DFT results

With r²SCAN, we obtain for the (20-1) surface of SrNb2O6 (C2/m) (ending in O over Nb) an O surface-atom displacement along the outward normal, referenced to the slab center of -0.33 angstrom.
Calculations on a (10-11) slab of MgMn3Ru3As4 (P-6m2) (Mg-terminated, with Ru beneath and, on the other side, Mn-terminated, with As beneath) with r²SCAN yield an average surface energy of 1.15 J/m^2 and a directionally averaged mean tensile surface stress f of -0.4 N/m.